First-principles data

ordered InP₀.₅As₀.₅(110) surface [I4̄2d, #122], 12.9 Å thick film by PBE => mean distance to the closest neighbouring atom 2.590 angstrom, film thickness t from the outermost nuclear positions 11.32 angstrom, minimum interatomic distance 2.543 angstrom
Co₂MoB₄(100) surface [Immm, #71], 6.0 Å thick film by PBE => WF 5.2 eV
KGdOSe [R3m], (11-20) surface, 5.8 Å film by PBE => calculated bandgap 1.6 eV
fluorite-type PtAl2 [Fm-3m], Sn substituting for Al, 1 in 16 by PBE => electronic density of states near the Fermi level (within about 0.4 eV) 0.379 states/eV per atom
fcc Co(110) surface, 9.8 Å thick film by SevenNet-0 (machine-learned potential) => surface energy 2.2 J/m^2; vs measured: Co (Fm-3m): mean surface energy 2.282 J/m² (high temperature, near melting point)
InBNSb [R3m], (11-20) surface, 3.6 Å film by LDA => conduction band minimum below the vacuum level 3.6 eV
ordered PbS₀.₅Se₀.₅(112̄0) surface [R3̄m, #166], 8.6 Å thick film by PBE => surface energy 0.2 J/m^2
Ti3CN2 [P-3m1], neutral H interstitial, 48-atom cell by PBEsol => electronic density of states near the Fermi level (within about 0.4 eV) 0.344 states/eV per atom